{"formula": "a Ge vacancy near the interface of Al2O3 on Ge(001)", "case": "0.6 Å into the Ge from interface 1, the upper (001) face of Ge against Al2O3, at a site bonded to 2 Ge + 2 O", "xc": "HSE", "remark": "one site in one model; one charge is only metastable; the defect moves or rebonds away from this site; includes a wider rearrangement of the stack; its rebonding leaves an atom further out short of a bond; not converged with the cell's size; this method missed its lab check; includes rebonding", "vertical transition level relative to the Ge valence band maximum, q = -3 → -2 [eV]": 0.77, "mass-weighted distortion ΔQ (-2/-3) [amu^½ Å]": 9.2}
{"formula": "the reaction (CH3)2NNH2* → N(CH3)2* + NH2* on Ru(0001) precovered with 1.3 dmbd per nm²", "case": "1.59 nm² cell, dmbd: 2,3-dimethylbutadiene", "xc": "harmonic transition-state theory on rev-vdW-DF2", "remark": "this method missed its lab check on clean surfaces' barriers; any barrier to entering the layer is left out; may be too fast, as any rise to the separated fragments isn't counted", "log10 of the reactive sticking coefficient at 300 °C, neglecting site blocking by the layer": 0.0}
{"formula": "bare siloxane-reconstructed α-quartz SiO₂(0001)", "case": "etch step (*O)3SiF + HF(g) → (*O)2SiF2 + *OH (HF breaking the Si-O back bond; once the site has reacted with 1 HF), cell area 1.44 nm²", "xc": "HSE06-D3(BJ)//r2SCAN+rVV10", "remark": "one edge is a state of the slab's back", "computed HOMO–LUMO gap of the thin slab before the step, including surface states [eV]": 7.43, "slab valence band maximum (VBM) including surface states, relative to vacuum, before reaction [eV]": -9.56, "slab LUMO energy vs. vacuum before the reaction step [eV]": -2.13, "computed transition-state bandgap of the thin slab with surface states [eV]": 7.25, "computed band gap of the thin slab with adsorbed products, including surface states [eV]": 7.36}
{"formula": "diamond cubic Si", "case": "Ni–B defect pair (Niᵢ–B(Si)), charge 0, spin 1/2, about Cs symmetry, nucleus: Si with 4 Si at 2.36 to 2.38 Å, 2.93 Å from the atom with the most spin, mean of 2 alike", "xc": "HSE", "remark": "the isotropic part lacks core polarization", "²⁹Si Fermi contact term [MHz]": -5.73, "anisotropic HF interaction constant b for ²⁹Si (defined by A∥ = a + 2b) [MHz]": -1.42}
{"formula": "bare (110)-oriented copper surface", "case": "surface Cu atom (bonded to 7 Cu, and to Si of the adsorbate; level with the adsorbate-free surface's top heavy atom; one of 2 alike) beside the adsorbed product of the step SiH2Cl2 → SiH2Cl* + Cl*, surface coverage 0.93 nm⁻²", "xc": "PBEsol ΔSCF on r2SCAN+rVV10 geometries", "remark": "its lab check passed, but had no case like this; the product may have lower forms", "Cu 2p3/2 core-level binding energy (CLBE, Fermi-level reference, aligned to one measured peak) [eV]": 932.57, "Cu 2p3/2 BE shift from the substrate signal [eV]": -0.24}
{"formula": "uncovered, distorted (100) face of TaN in its cubic phase", "case": "C atom (bonded to 2 H and 2 C; 2.9 Å above the adsorbate-free surface's top heavy atom) of intact adsorbed Ru(EtCp)2, surface coverage 0.65 nm⁻²", "xc": "RPBE ΔSCF on r2SCAN+rVV10 geometries", "remark": "not checked against measurements; the thin slab distorts; the surface is metastable, as it has a lower form; a lower magnetic state wasn't used; partly dissociated, with a bond stretched by over 18%; the slab is probably too thin, so it may be 0.4 eV off; a bond of the surface opens", "core-level C 1s binding-energy shift (relative to C bonded to 2 H and 2 C in gaseous Ru(EtCp)2, after adding the adsorbate-free surface's work function) [eV]": -1.71}
{"formula": "amorphous In-Ga-Zn oxide (In:Ga:Zn = 5:1:6)", "case": "O atom (neighbours Zn at 2.02 Å (which has 4 O), In at 2.05 Å (4 O), In at 2.07 Å (4 O); 2.67 Å from the defect) at an O vacancy (charge +1; the missing O was bonded to 2 In and 2 Zn; nearest metals Zn at 2.1 Å, In at 2.1 Å, Zn at 2.2 Å, In at 2.3 Å and Ga at 3.7 Å)", "xc": "LAK on r2SCAN geometries", "remark": "not checked against measurements; a learned potential made the glass; the structure isn't a minimum in HSE06; it may ionize in a larger cell; this form is never the stable one in HSE06", "one-third of the trace of the ¹⁷O hyperfine tensor [MHz]": -95.0, "smallest-magnitude principal component of the oxygen-17 hyperfine interaction [MHz]": -77.0, "¹⁷O HFC tensor principal value of intermediate magnitude [MHz]": -77.0, "oxygen-17 principal hyperfine parameter A of largest magnitude [MHz]": -130}
{"formula": "(0001) surface of β-Si₃N₄ with NH₂ and NH coverages of 6.0 and 6.0 nm⁻²", "case": "N atom (in C2H10N3Si; bonded to 2 C and Si) of the adsorbed product of the step N-SiH(NMe2)2* + N2H4 → N-SiH(NMe2)(NHNH2)* + HNMe2 (earlier: SiH(NMe2)3 binds at N-H and loses NMe2 as HNMe2), surface coverage 0.67 nm⁻²", "xc": "PBEsol ΔSCF on r2SCAN+rVV10 geometries", "remark": "not checked against measurements; the product may have lower forms", "N 1s core-electron binding energy shift (ΔCEBE) from N attached to 2 C and one Si in gaseous (Me2N)3SiH [eV]": -1.02}
{"formula": "corundum (Al₂O₃)", "case": "Co interstitial, charge -1, atom: O with 3 Al at 1.84 to 1.90 Å and 1 Co at 1.85 Å, 1.9 Å from the defect", "xc": "HSE06 ΔSCF on r2SCAN geometries", "remark": "such values missed their lab check", "O 1s binding energy shift with respect to the pristine bulk [eV]": -1.15}
{"formula": "amorphous ternary oxide containing indium and zinc in a mole ratio of 1 to 3", "case": "10 O atoms (those within 4 Å of the defect) at interstitial H (charge -1; as H on metal; nearest metals Zn at 1.7 Å, Zn at 1.8 Å, Zn at 2.4 Å, Zn at 3.0 Å and Zn at 3.3 Å)", "xc": "r²SCAN", "remark": "not checked against measurements; a learned potential made the glass; it may ionize in a larger cell; usually not the lowest form at this charge; without the cell's charged background, about 0.2 eV higher per unit of positive charge", "average initial-state O 1s core-level binding energy shift relative to the same atoms in the defect-free structure [eV]": -0.14}
{"formula": "TiSi₂", "sg": "Cmcm", "case": "Ag-for-Ti substitution", "xc": "r²SCAN", "net Bader charge of silver [e]": -0.22, "local magnetic moment on Ag [μB]": 0, "defect relaxation volume [Å^3]": 9.5, "shortest silver-silicon distance [Å]": 2.45, "shortest silver-titanium distance [Å]": 3.11}
{"formula": "O diffusion along the Σ5(210)[001] symmetric tilt GB in bcc Nb", "xc": "GGA-PBEsol", "remark": "the same calculation in r2SCAN missed its lab check", "Em(O_i) along [001] [eV]": 1.07, "Em(O_i) along [12̄0] [eV]": 1.58}
{"formula": "ordered Hf₀.₅Zr₀.₅O₂", "sg": "Pc", "case": "C–Al defect pair (C(O)–Al(Zr)), polar orthorhombic phase, Hf and Zr in alternate (001) planes, charge 0, spin 1/2, on the O site with 1 Hf and 2 Zr at a mean 2.11 Å, about C1 symmetry, nucleus: O with 1 Zr at 2.03 Å and 2 Hf at 2.04 to 2.12 Å, 3.07 Å from the atom with the most spin", "xc": "PBEsol on HSE06 geometries", "¹⁷O isotropic hyperfine coupling constant [MHz]": -9.82, "anisotropic ¹⁷O hyperfine coupling constant b (A∥ = a + 2b) [MHz]": -1.90, "net spin within the atom's Voronoi cell [electrons]": 0.017}
{"formula": "ZrO₂", "sg": "P4₂/nmc", "case": "tetragonal polymorph, stretched along [110] under uniaxial stress", "xc": "r²SCAN", "remark": "past the first instability in r2SCAN", "transverse strain ε⊥ orthogonal to [001] and the load under an applied tensile strain of 5% [%]": -1.2, "transverse strain ε⊥ orthogonal to [001] and the load under an applied tensile strain of 7.5% [%]": -1.8, "transverse strain ε⊥ orthogonal to [001] and the load under an applied tensile strain of 10% [%]": -2.4, "transverse strain ε⊥ orthogonal to [001] and the load under an applied tensile strain of 12.5% [%]": -3.1, "transverse strain ε⊥ orthogonal to [001] and the load under an applied tensile strain of 15% [%]": -3.8, "transverse strain ε⊥ orthogonal to [001] and the load under an applied tensile strain of 17.5% [%]": -4.4}
{"formula": "ligand-exchange pathway from RuOF₄ + SiCl₄ to RuOClF₃ + SiCl₃F in the gas phase", "xc": "r2SCAN-D4//ωB97X-D3(BJ)", "remark": "not checked against measurements", "enthalpy of reaction at 298 K [kJ mol⁻¹]": -88.5}
{"formula": "RuTi", "sg": "Pm3̄m", "case": "Rh solute, rich limits from the elemental reference phases or the onset of spontaneous vacancy formation, neglecting secondary compound phases", "xc": "r²SCAN", "remark": "this method missed its lab check; this route is in doubt", "Q (V_Ru mechanism, equilibrium, Ru-rich, from the most stable site) [eV]": 7.06, "activation energy for Ti-vacancy-mediated diffusion at equilibrium under Ru-rich conditions, referenced to the most stable site [eV]": 5.69, "activation energy for Ru-vacancy-mediated diffusion at equilibrium under Ti-rich conditions, referenced to the most stable site [eV]": 5.36, "Q (V_Ti mechanism, equilibrium, Ti-rich, from the most stable site) [eV]": 10.78}